formula  symmetry  case  method  remark  result
La2Y2O4TeSe  #38  +2% biaxial strain in (001), no Poisson relaxation  r2SCAN+SOC  -  calculated minimum direct band gap 2.335 eV
MgHfN2  #141  -  DFT-LDA  doubtful: it includes the strain energy of another functional's geometry  formation energy from the elements -1.8 eV/atom
VRuPtAu  #47  -1.5% isotropic strain within the (100) plane  r²SCAN  doubtful  magnetic moment per atom 0.1 μB per atom
BeZnIBr3  #1  -  DFT-LDA  doubtful  hole effective mass (harmonic mean over directions) 2.203 m0
TiTa2Ru5Al2  #123  -  r²SCAN  -  intrinsic resistivity at 300 K 12 uOhm cm
VWAuPt  Pmmm  -  GGA-PBEsol  -  Poisson's ratio (Hill) 0.305; polycrystalline longitudinal sound velocity 4.920 km s⁻¹; S-wave velocity of the polycrystalline material 2.604 km s⁻¹; θ_D^el 352.4 K
TiMoS4  #160  -2.4% [1-100] uniaxial strain  r2SCAN+D3(BJ)  -  lowest optical phonon frequency at Γ (imaginary shown as negative) 31.60 cm⁻¹
TaHfW3  #107  -  GGA-PBEsol  without LO-TO splitting  highest Γ-point phonon frequency 198 cm⁻¹
InScMo2O8  #164  -  PET-MAD-S 1.6 (machine-learned potential)  without LO-TO splitting  highest Γ-point phonon frequency 943 cm⁻¹
Ba4Ge3O10  #139  +1.5% [110] uniaxial strain  r²SCAN  -  V/N 13 Å^3/atom
tetragonal PbTiO3  -  -  r2SCANh  -  calculated minimum direct band gap 3.837 eV
BaTiN2  I-42d  -  SOGGA  -  electron effective mass m* 1.44 m0
double perovskite Ba2HoSbO6  -  -  PET-OMat-S (machine-learned potential)  not the ground state  V/N 15 Å^3/atom
TiRu2Ge  #225  -  GGA-PBEsol  without LO-TO splitting  highest Γ-point phonon frequency 246 cm⁻¹
Y2SbTe  #166  -  optB88-vdW  -  V/N 30 Å^3/atom
Cu2CdSiSTe2Se  #8  -  HSE  -  average bond length from Te to its 4 closest atoms 2.618 Å; average bond length from Se to its 4 closest atoms 2.514 Å